ordered Mg0.5Zn1.5La [P4/mmm] was studied in DFT-PBEsol, where its average volume per atom equals 22 A^3/atom.

Nb4Ni [Fmmm] was studied in MACE-MPA-0 (machine-learned potential), where its average volume per atom equals 17 A^3/atom.

Within DFT-PBEsol, NiCu6 [C2/m] is found to have an average volume per atom of 11 A^3/atom.

LaRuZn [P-62m] was studied in DFT-PBEsol, where its average volume per atom equals 19 A^3/atom.

Within PET-OMat-S (machine-learned potential), In5GeSe3S [Cm] is found to have an average volume per atom of 25 A^3/atom.

Y5MoWS12 [C2] was studied in DFT-PBEsol, where its average volume per atom equals 22 A^3/atom.

Within DFT-PBEsol, CoPd5Cu6Sn4 [Fmmm] is found to have an average volume per atom of 14 A^3/atom.

Bi2Sb2SeTe5 [P2/m] was studied in DFT (LDA), where its average volume per atom equals 31 A^3/atom.